Simulation summary

[r2SCAN+U] Co3 Mn1 O4 (space group R3̄m): site magnetic moment (max.) = 4.21 μ_B, μ_0M_s = 0.00 T
[PBE] Eu2HfO4 (space group P21/c): site magnetic moment (max.) = 6.58 μ_B, μ_0M_s = 1.52 T, energy of the lowest non-ferromagnetic order relative to the ferromagnetic state = 2 meV per magnetic atom
[r2SCAN+U] Ba2 La2 Mn4 O11 (space group I4/mmm): site magnetic moment (max.) = 3.28 μ_B, μ_0M_s = 0.00 T, energy of the lowest non-ferromagnetic order relative to the ferromagnetic state = -9 meV per magnetic atom
[r2SCAN] Sr4FeO5 (space group Pmmm): site magnetic moment (max.) = 3.23 μ_B, μ_0M_s = 0.00 T, energy of the lowest non-ferromagnetic order relative to the ferromagnetic state = -118 meV per magnetic atom